DFT results

crystal; symmetry; system; theory; result
Sr₃NiAg; P-1; neutral nickel vacancy defect (Vac_Ni), pure-element reservoirs, 30-atom supercell; r2SCAN meta-GGA; defect formation energy 0.45 eV
Ba₂Au₂SnAs; P-6m2; -; r2SCAN meta-GGA; heat of formation -0.92 eV/atom
CdHg₂Te₃; Pmm2; selenium incorporated on the tellurium sublattice (Se_Te) (site 2 of 4), 1 out of 12; HSE06 hybrid DFT; substitution energy E_sub 0.02 eV
Hf₂MoRu; P4/mmm; -; r2SCAN meta-GGA; "length of lattice vector a 3.249 Å; cell parameter along the c axis 6.625 Å"